crystal & symmetry & case & theory & result \\
\hline
one Pt atom on free-standing monolayer h-BN with a divacancy & - & where it lands & r²SCAN+rVV10 & net Bader charge of Pt -0.01 e; μ_Pt (Hirshfeld) 0.90 Bohr magnetons; total spin moment of the cell 2 Bohr magnetons; shortest Pt–N interatomic distance 2.05 angstrom; shortest Pt–B interatomic distance 2.06 angstrom \\
single Pt atom on free-standing graphene with a V4 pore formed by removing a C atom together with its three nearest neighbours, 6 rim atoms each capped by one H & - & at its landing site & r²SCAN+rVV10 & net Bader charge of Pt 0.06 e; μ_Pt (Hirshfeld) 0.00 Bohr magnetons; total spin moment of the cell 0 Bohr magnetons; shortest Pt–C interatomic distance 2.00 angstrom \\
one Pt atom on defective free-standing monolayer 1H-MoS$_2$ (a single V_S in the upper face) under 6% biaxial tension & - & adsorption geometry, approach from the underside & r²SCAN+rVV10 & net Bader charge of Pt -0.17 e; μ_Pt (Hirshfeld) 0.10 Bohr magnetons; total spin moment of the cell 2 Bohr magnetons; shortest Pt–S interatomic distance 2.35 angstrom; shortest Pt–Mo interatomic distance 2.56 angstrom \\
gaseous trimethyl(methylcyclopentadienyl)platinum (Pt(MeCp)Me3) & - & Pt atom (bonded to 8 C), isolated-molecule calculation & r²SCAN on r²SCAN+rVV10 geometries & Bader atomic charge q(Pt) in the electronic ground state 0.48 e; final-state Bader charge of Pt, including the core-hole charge 0.45 e \\
NiAl & Pm$\bar{3}$m, cubic & platinum diffusing by the vacancy mechanism, substitutional on the Al site, paired with V_Al & DFT (r2SCAN) & q$_{Bader}$(Pt) at the transition state -1.30 e; m_Pt at the TS 0.0 Bohr magnetons; relaxation volume at the saddle point 2.2 Å³; shortest Pt-Ni interatomic distance at the saddle point 2.56 angstrom; shortest Pt-Al interatomic distance at the saddle point 2.66 angstrom \\
one Pt atom on free-standing monolayer 1H-WSe2 with two neighbouring Se vacancies in the upper face & - & where it lands from below & r²SCAN+rVV10 & net Bader charge of Pt -0.15 e; μ_Pt (Hirshfeld) 0.00 Bohr magnetons; total spin moment of the cell 0 Bohr magnetons; shortest Pt–Se interatomic distance 2.38 angstrom; shortest Pt–W interatomic distance 2.75 angstrom \\
one Pt atom on free-standing monolayer GaSe with one Se vacancy in the upper face & - & where it lands from above & r²SCAN+rVV10 & net Bader charge of Pt -0.71 e; μ_Pt (Hirshfeld) 0.00 Bohr magnetons; total spin moment of the cell 0 Bohr magnetons; shortest Pt–Ga interatomic distance 2.40 angstrom \\
one platinum atom on an unsupported 1T-phase PtS$_2$ monolayer with one sulfur vacancy on the upper side & - & adsorption geometry, approach from the underside & r²SCAN+rVV10 & net Bader charge of Pt 0.14 e; μ_Pt (Hirshfeld) 0.00 Bohr magnetons; total spin moment of the cell 0 Bohr magnetons; shortest Pt–S interatomic distance 2.15 angstrom; shortest Pt-Pt distance 2.64 angstrom \\